At the PBEsol level, a Cl dopant on a Se site (site 3 of 6) in HgSe6Zn5 (Pm, #6) (16.7% Cl substitution) shows a theoretical energy gap between occupied and unoccupied states of 0.000 eV.